Computed values

Formula  Symmetry  Theory  DOS within ~0.4 eV of E_F [states/eV per atom]
SnNiPdTi  F4̄3m  MS-PBEl  0.594
In₆Te₄Se₃S  P1  r2SCAN  0.223